Simulation summary

Calculations on MgAl2Sb2Te [Imm2] with r²SCAN+rVV10 yield a magnetic moment of 0.00 μB/atom. Calculations on LiAsTeO6 [P-421m, tetragonal] with r²SCAN+rVV10 yield a calculated least direct gap of 0.94 eV.